First-principles data

With DFT-LDA, we obtain for CaClO6Tl in No. 149 a V/N of 12.3 Å3/atom.
With r2SCAN meta-GGA, we obtain for Mg4ClF7 in Pm an ε_s of 4.2.
With r2SCAN meta-GGA, we obtain for Be3Cd2STe4 in Cm a CBM effective mass of 0.28 m₀.
With PET-OMAD-S (machine-learned potential), we obtain for O4ScY in No. 8 (P = 9 GPa) a minimum optical phonon frequency ω_min at the Γ point (imaginary modes negative) of 168.3 1/cm.
With SCAN, we obtain for SeV in No. 194 (under uniaxial strain of +2% in the [0001] direction) (remark: not the ground state) a maximum local spin moment of 2.655 μB.
With HISS, we obtain for Mg2PbTi in No. 12 a V/N of 20.5 Å3/atom.
Calculations on AcHNaSb in No. 187 with DFT (PBEsol) (remark: doubtful) yield an ε_s of 23.8.
With SOGGA, we obtain for AuCaPdZn in No. 160 a density of states within about 0.2 eV of the Fermi energy of 0.362 states/eV per atom and a Fermi velocity averaged over the Fermi surface of 8.073 10⁵ m/s.
Calculations on BaMg2O3 in Immm (-0.75% biaxial strain in the (010) plane) with mTASK yield a calculated band gap E_g of 5.03 eV.
Calculations on C3Mo2W in No. 8 with PET-MAD-S 1.6 (machine-learned potential) yield a Hill shear modulus of 181.0 GPa, a polycrystalline Young's modulus (Hill) of 450.1 GPa, a Poisson's ratio ν_H in the Hill approximation of 0.243, a longitudinal sound velocity v_l (polycrystalline) of 6.992 km s⁻¹, a transverse sound velocity v_t of the polycrystalline aggregate of 4.072 km s⁻¹ and a θ_D from elastic constants of 615.3 K.
With AM05, we obtain for AlBInP3 in No. 8 a CBM effective mass of 0.34 m₀.
With r2SCAN+D3(BJ), we obtain for Te3Ti in No. 11 a V/N of 27.0 Å3/atom.
With r2SCAN meta-GGA, we obtain for As2BrCClSr2 in No. 8 a calculated lowest direct band-gap energy E_dir of 1.633 eV.
Calculations on Ca2La4CoNi3 in Cm with DFT (PBEsol) yield a longitudinal sound velocity v_l (polycrystalline) of 3.248 km s⁻¹, a transverse sound velocity v_t of the polycrystalline aggregate of 1.571 km s⁻¹ and a θ_D from elastic constants of 179.4 K.
Calculations on CMgTa2 in No. 160 with r2SCAN meta-GGA yield a resistivity–mean free path product in the basal plane of 30.14 10⁻¹⁶ Ω m² and a ρλ figure of merit for c-axis transport of 26.04 10⁻¹⁶ Ω m².
With r2SCAN+D3(BJ), we obtain for Cl2Mg2Se in No. 164 a V/N of 21.3 Å3/atom.